Calculated properties

bond scission of adsorbed Al(CH₃)₃F that gives Al(CH₃)₃* and F* on ruthenium (0001)
functional: harmonic transition-state theory on rev-vdW-DF2
remark: this method missed its lab check on barriers; a bond is so stretched that an adsorbate may be little more than its pieces; a pose with a barely broken bond is lower; only an estimate, as no saddle converged
log10 of the forward rate constant in s⁻¹ (200 °C): -2.0
log10 of the forward rate constant in s⁻¹ (300 °C): 0.8
log10 of the forward rate constant in s⁻¹ (400 °C): 2.8

elementary step MoO(OH)Cl₂* + H* → MoOCl₂* + H₂O* on Mo(111)
functional: harmonic transition-state theory on RPBE//rev-vdW-DF2
remark: the saddle is only one stage's, and another may be higher; DFT didn't follow the whole path
log10 of the forward rate constant in s⁻¹ (200 °C, per site at unit coverages): -4.0
log10 of the forward rate constant in s⁻¹ (300 °C, per site at unit coverages): -0.9
log10 of the forward rate constant in s⁻¹ (400 °C, per site at unit coverages): 1.2
log10 of the backward rate constant in s⁻¹ (300 °C, per site at unit coverages): 3.6